First-principles data

Crystal, Case, Functional, Remark, Result
amorphous SiO2 with 4.1 OH per nm², "reaction O-H* + Hf(NMe2)4 → O-Hf(NMe2)3* + HNMe2 (Hf(NMe2)4 = tetrakis(dimethylamido)hafnium) at a full inhibitor layer of trimethoxy(propyl)silane (bound by Si(nPr)(OMe)3 + H* → SiC5H13O2* + CH4O; 2.8 per nm²), less one molecule per cell,, 1.45 nm² cell, gas at 10 Pa", transition-state theory on HSE06-D3(BJ)//r²SCAN+rVV10, not checked against measurements; one patch of a glass that a learned potential made; the slab has a lower form; with estimated vibrations, "Arrhenius parameter E_a for the rate constant from the adsorbed state at 250 °C 0.07 eV; log10 of the first-order rate constant for reaction of the adsorbed species, in s⁻¹, at 250 °C 10.3; lg(k_rev/s⁻¹), T = 250 °C 3.4; Arrhenius activation energy of the gaseous product's desorption step, 250 °C 0.56 eV; log10 of the rate coefficient for desorption of the gaseous product in s⁻¹ at 250 °C 10.4; log10 of the reaction probability at 250 °C -1.5"
a-Si3N4 with 4.3 NH2/nm² and 4.3 NH/nm², "reaction N-H* + Ru(EtCp)(NC4H4) → N-Ru(EtCp)* + pyrrole (Ru(EtCp)(NC4H4) = (ethylcyclopentadienyl)(pyrrolyl)ruthenium) at a full inhibitor layer of acetylacetone (enol) (bound by Hacac + NH2* → C5H7O2* + NH3; 3.4 per nm²), 1.16 nm² cell, gas at 10 Pa", transition-state theory on optB88-vdW//r²SCAN+rVV10, "not checked against measurements; from a constrained structure, not a true saddle; its edge-sharing tetrahedra may be unusually reactive; one patch of a glass that a learned potential made; the slab has a lower form; with estimated vibrations", "Arrhenius parameter E_a for the rate constant from the adsorbed state at 250 °C 5.75 eV; log10 of the first-order rate constant for reaction of the adsorbed species, in s⁻¹, at 250 °C -43.1; log10 of the reaction probability at 250 °C -53.5"